Computed values

[r2SCAN] polar orthorhombic Hf0.5Zr0.5O2 (space group Pca2_1) with 6.25% of the cations replaced by Sr and 12.5% by Nb, stress-free, one quasi-random Hf13Zr13Nb4Sr2O64 cell, uniform polarization reversal through the tetragonal structure (remark: not checked against measurements): energy of the switched state relative to the initial state, with the dopant sites unchanged = -19.3 meV per formula unit, ferroelectric polarization P_s along c, half of the total reversal 2P_s = 47.6 μC/cm²
[r2SCAN] polar orthorhombic HfO2 (space group Pca2_1) with 3.12% of the cations replaced by Sr and 6.25% by Ta, stress-free, one quasi-random Hf29Ta2SrO64 cell, uniform polarization reversal with the polar and spacer layers swapping roles (remark: not checked against measurements): energy of the switched state relative to the initial state, with the dopant sites unchanged = -0.5 meV per formula unit, ferroelectric polarization P_s along c, half of the total reversal 2P_s = 51.7 μC/cm²
[r2SCAN+rVV10] polar Pca2₁ phase of HfO2 with 6.25 cat.% Ti, (001) film at +1% biaxial strain, one quasi-random Hf30Ti2O64 cell, uniform polarization reversal through the tetragonal structure (remark: not checked against measurements; the tetragonal structure is no minimum here, so the path may pass by others): energy of the switched state relative to the initial state, with the dopant sites unchanged = 2.1 meV per formula unit, ferroelectric polarization P_s along c, half of the total reversal 2P_s = 49.4 μC/cm²
[LDA] polar Pca2₁ phase of Hf0.75Zr0.25O2 with 6.25 cat.% Ti, stress-free, one quasi-random Hf23Zr7Ti2O64 cell, uniform polarization reversal with the polar and spacer layers swapping roles (remark: not checked against measurements): energy of the switched state relative to the initial state, with the dopant sites unchanged = -1.1 meV per formula unit, ferroelectric polarization P_s along c, half of the total reversal 2P_s = 57.4 μC/cm²
[r2SCAN] polar Pca2₁ phase of HfO2 with 6.25 cat.% Ce, (001) film at +3% biaxial strain, one quasi-random Hf30Ce2O64 cell, uniform polarization reversal through the tetragonal structure (remark: not checked against measurements; the tetragonal structure is no minimum here, so the path may pass by others): energy of the switched state relative to the initial state, with the dopant sites unchanged = 3.5 meV per formula unit, ferroelectric polarization P_s along c, half of the total reversal 2P_s = 34.9 μC/cm²
[PBEsol] polar Pca2₁ phase of ZrO2 with 6.25 cat.% Sn, (001) film at -2% biaxial strain, one quasi-random Zr30Sn2O64 cell, uniform polarization reversal with oxygen crossing the cation planes, through Pbcm (remark: not checked against measurements): energy of the switched state relative to the initial state, with the dopant sites unchanged = 0.2 meV per formula unit, ferroelectric polarization P_s along c, half of the total reversal 2P_s = 65.9 μC/cm²